DFT results

tetragonal NiSr₂TeO₆ (P4/mcc, tetragonal) by HSE06 (remark: not the ground state) → largest spin moment on one atom 1.708 μB
V₃GeSe₈, 2D slab, ε_biax = +1.2% in plane by PBE → largest spin moment on one atom 0.880 μB, energy relative to the unstrained cell 2.164 meV/atom, mean in-plane stress, positive in tension 0.846 N/m